First-principles data

At the r2SCAN+rVV10 on rescaled rev-vdW-DF2 geometries level, H in place of one Si atom in the top plane of the Ni/Si-terminated NiSi(010) surface (axes b < a < c, H sits at the side of the vacancy, whose formation is included) (remark: the same calculation in rev-vdW-DF2 missed its lab check on pure metals) shows an E_subst(H_Si) relative to ½ H2(g) and Si(s) of 0.50 eV and an energy change on moving the impurity to this site from an equivalent site 5.0 Å below the surface of -1.01 eV.